At the DFT-LDA level, antipolar orthorhombic (Pbca) ZrO2 with Al on 12.5% of the cation sites and W on 6.25% of the cation sites (stress-free, one quasi-random Zr26Al4W2O64 cell) (remark: not checked against measurements) shows an energy relative to the monoclinic phase of 72.5 meV per formula unit.
According to r2SCAN meta-GGA, the S_Cu substitutional defect at the Σ5(210)[001] STGB in fcc Cu (sulfur at an areal density of one atom per 0.14 nm² of interface, tensile loading normal to the interface at 0 K, transverse lattice held constant, 30-site bicrystal with a minimum width of 3.6 Å and interfaces 12 Å apart, strain based on the impurity-free bicrystal's length) (remark: not fully relaxed) has a radius of the largest void, to the nearest nucleus (at 24% strain) of 2.9 Å and a largest lateral slip between neighbouring atoms (at 24% strain) of 2.9 Å.
At the r2SCAN with a full core hole level, an O atom (neighbours Zn at 1.92 Å (which has 4 O), Zn at 2.00 Å (5 O), In at 2.09 Å (5 O), Zn at 2.16 Å (6 O)) in amorphous In-Zn oxide (In:Zn = 1:1) (defect-free, quenched sample 6, 1 eV broadening, energy scale calibrated to ZnO's measured peak) (remark: not checked against measurements; a learned potential made the glass) shows a peak cross-section of the O K-edge absorption (1st of 2 peaks) of 1.08 Mb and a peak cross-section of the O K-edge absorption (2nd of 2 peaks) of 0.94 Mb.
At the r2SCAN meta-GGA level, interstitial C next to interstitial O in 4H-SiC (P63mc) (net spin 1 μB at charge -1 and 0 μB at charge -2) (remark: such energies were too low in their lab check) shows a vertical photoionization energy (electron release from charge -2) of 0.84 eV and a vertical emission energy if radiative (hole capture at charge -2) of 1.77 eV.
According to r2SCAN+rVV10//rev-vdW-DF2, the surface reaction CoCl2* + H* ⟶ CoCl* + HCl* over Si-terminated CoSi2(111) with 10.8 nm⁻² of preadsorbed H (cell cross-section 1.12 nm^2) (remark: the same calculation in rev-vdW-DF2 missed its lab check on clean surfaces' barriers; the layer rearranges into a higher form than its reference, and a lower one may exist; the barrier may be too low, as DFT didn't follow the whole path) has an activation barrier from the separately adsorbed reactants of 1.45 eV and a reverse activation barrier from the separately adsorbed products of 0.39 eV.
At the binary-encounter-Bethe (BEB) theory on G0W0 levels//ωB97X-D3(BJ) level, gaseous PtCp2 (name: bis(cyclopentadienyl)platinum) (remark: not checked against measurements) shows a peak total electron-impact ionization cross section of 33.5 Å² and an electron energy at the peak of the ionization cross section of 70 eV.
At the CCSD(T)//ωB97X-D3(BJ) level, the gas-phase dissociative ionization e⁻ + RhH(chd) → RhH⁺ + chd + 2 e⁻ (chd: 1,3-cyclohexadiene) (remark: not checked against measurements; a large triples correction) shows a thermochemical threshold energy at 0 K of 10.73 eV.
At the HSE06 hybrid DFT level, a Si atom (bonded to 1 O at 1.63 Å, 1 S at 1.99 Å and 2 Ge at 2.45 to 2.46 Å; bonded to the added S; 0.1 Å into the Si0.75Ge0.25 from the Si0.75Ge0.25/SiO2 interface at the channel's lower face) at a Si dangling bond (backed by two Ge and one O) with added S (charge 0; spin moment 1 μB; 0.8 Å into the amorphous SiO2 from the Si0.75Ge0.25/SiO2 interface at the channel's lower face) in a stack of HfO2/SiO2 on Si0.75Ge0.25(001) strained to Si (remark: one small model of the interface; the alloy is an ordered stand-in) shows an intrinsic-atomic-orbital (IAO) charge of Si (ground state) of 0.82 e.